First-principles data

At the r²SCAN+rVV10 level, zinc tin phosphide (space group P-4m2) shows a shear modulus G of 44 GPa and an elastic modulus of 110 GPa.
At the r²SCAN level, Ti2RuSi (space group R-3m) shows a cell volume per atom of 15 Å³/atom.
According to HSE, ZrCuIn (space group F-43m) has a calculated bandgap of 0.0 eV.
At the the RPA on formation and cohesion (on r²SCAN's orbitals) level, LiAlC2O6 (space group R-3) shows a RPA energy of formation ΔEf of -2.12 eV per atom and a cohesive energy E_coh from ACFDT-RPA of 5.48 eV per atom.
At the HSE level, Li25MnO13 (space group C2/m) shows a calculated bandgap of 2.1 eV.
According to r²SCAN+rVV10, BiBaCs (space group P-62m) has a K0 of 18 GPa.
At the r²SCAN level, CdUO4 (space group Cmmm) (no spin) shows a shear modulus G of 44.4 GPa and an elastic modulus of 120 GPa.
At the r²SCAN+rVV10 level, TiMg3Se5 (space group P2/c) shows a cell volume per atom of 21 Å³/atom.
According to r²SCAN+U, Cr2Ho5O12 (space group C2) has a K0 of 174 GPa.
At the r²SCAN+U level, CdI2-type cobalt dioxide shows a shear modulus G of 35 GPa and an elastic modulus of 86 GPa.
At the r²SCAN level, half-Heusler IrTiSb shows a crystallographic density Dx of 10.40 g cm⁻³ and a cohesive energy (E_coh) of 5.72 eV per atom.
According to r²SCAN, Pd6Tl2H (space group P4/mmm) has a cell volume per atom of 15 Å³/atom.
At the r²SCAN+U level, vanadium(III) oxyfluoride (space group P2/m) shows a formation energy from the elements of -2.8 eV per atom.
According to r²SCAN+U, Fe7B2F27 (space group R-3) has a crystallographic density Dx of 3.39 g cm⁻³ and an E_compound − E_competing phases of 148 meV/atom.
According to r²SCAN, RuInO3 (space group P31c) has a formation energy from the elements of -1.3 eV per atom.
According to r²SCAN+rVV10, Mo2AgAsS3 (space group Pm) has a crystallographic density Dx of 5.53 g cm⁻³, an E_compound − E_competing phases of 92 meV/atom and a cohesive energy (E_coh) of 4.53 eV per atom.